Simulation summary

Q: What does PBE give for a tetragonal ordered Sr0.5Ca0.5(110) slab (#123) (14.4 Å film)?
A: The WF is 2.7 eV.

Q: What does PBEsol give for a NiAs-type VP(10-10) slab (10.7 Å film)?
A: The WF is 4.8 eV.

Task: estimate the LDA result for bismuth at the titanium position (Bi_Ti) in a sheet of TiMoTe4 (16.7% Bi).
Answer: WF 5.1 eV

Q: What does PBE give for a rhombohedral TiCrC2(10-10) slab (#166) (4.3 Å film) (remark: doubtful)?
A: The WF is 4.2 eV.